| formula | symmetry | functional | average volume per atom [Å3/atom] |
|---|---|---|---|
| Mg₄AuTl | I422 | DFT (PBEsol) | 22.0 |